| Crystal | Case | Functional | Remark | Shortest nonbonded distance from adsorbate H to surface Ru [Å] | Largest change in Hf-C bond length on adsorption [Å] | Largest change in Hf-N bond length on adsorption [Å] | Largest change in C-N bond length on adsorption [Å] |
|---|---|---|---|---|---|---|---|
| HfCp(NMe2)3 adsorbed on Ru(0001), with a full layer of H in fcc hollows | adsorbed without dissociation, 0.99/nm² | r2SCAN+rVV10 | at best metastable, as a reacted form is lower in r2SCAN+rVV10 | 2.91 | -0.071 | 0.037 | -0.010 |